- Fe6NiPtN2 (Fm-3m, no. 225): LDA (remark: doubtful: it includes the strain energy of another functional's geometry) Fe3PtN–Fe3NiN mixing energy (Pm-3m endmembers as reference) 5.710 meV atom⁻¹